DFT results

r²SCAN predicts that HfNiAl2 (Cmcm) (remark: metallic, and in good metals electrons carry most of the heat) has a bulk/shear modulus ratio of 1.75, a longitudinal sound velocity of 5.70 km s⁻¹, a shear wave velocity of 3.24 km s⁻¹, a vm of 3.61 km s⁻¹, a θD of 432 K and a κ_min of 1.1 W/(m K). r²SCAN predicts that Sc3MoRu4 (R-3m) (remark: metallic, and in good metals electrons carry most of the heat) has a bulk/shear modulus ratio of 2.03, a longitudinal sound velocity of 6.06 km s⁻¹, a shear wave velocity of 3.31 km s⁻¹, a vm of 3.69 km s⁻¹, a θD of 437 K and a κ_min of 1.1 W/(m K). r²SCAN gives Th7Pt3 (P63mc) (remark: metallic, and in good metals electrons carry most of the heat) a bulk/shear modulus ratio of 3.01, a longitudinal sound velocity of 3.04 km s⁻¹, a shear wave velocity of 1.46 km s⁻¹, a vm of 1.64 km s⁻¹, a θD of 160 K and a κ_min of 0.36 W/(m K). r²SCAN+U predicts that Co3SnO8 (P63mc) has a bulk/shear modulus ratio of 2.13, a longitudinal sound velocity of 6.64 km s⁻¹, a shear wave velocity of 3.57 km s⁻¹, a vm of 3.99 km s⁻¹, a θD of 542 K and a κ_min of 1.6 W/(m K).